{"compound": "stannite-type Cu2CdSnTe4", "method": "derived from HSE06, and from the study of doping limits (r²SCAN+rVV10, against HSE06's band edges)", "energy span from the hole-doping limit to the electron-doping limit [eV]": 0.46}
{"compound": "Zr2AlC MAX phase", "space_group": "P63/mmc", "method": "DFT (r2SCAN)", "mean atomic volume [Å³/atom]": 17.4}
{"compound": "(110) Zr2TcCo surface", "space_group": "Fm-3m", "method": "DFT (r2SCAN)", "E_vac − EF [eV]": 4.25}
{"compound": "LiMg6ScO8", "space_group": "Fm-3m", "method": "hybrid DFT (HSE06)", "computed electronic band gap [eV]": 6.66}
{"compound": "(110) FeCuAl surface", "space_group": "P4/nmm", "method": "DFT (r2SCAN)", "E_surf [J m-2]": 1.68}
{"compound": "RbCuO", "space_group": "I4/mmm", "method": "DFT (r2SCAN)", "remark": "no self-trapped carrier was found", "EST (electron) [eV]": 0.00}
{"compound": "Nb3S4", "space_group": "P63/m", "method": "r²SCAN+rVV10", "contribution of {0001} to the surface area of the equilibrium crystal shape (ECS) [%]": 0.0}
{"compound": "HfCoAs", "space_group": "Pnma", "method": "DFT (PBEsol)", "bulk modulus B [GPa]": 198}